Compound  Symmetry  Method  Mean density of states in a window of roughly ±0.2 eV centred on E_F [states/eV per atom]
Co1 Ge1 La2 Si1  Cm, no. 8  N12  0.852